First-principles data

r2SCAN run on Ti_Si at the (113) twin boundary in C54 TiSi2, substituting for Si 2.0 Å from the boundary plane, one antisite atom per 0.72 nm², with a the shortest axis and c the longest (remark: not checked against measurements; the antisite atom relaxes over 1 Å off that site) finished: energy change on moving the solute from a substitutional site in bulk TiSi2 to the segregation site = -0.94 eV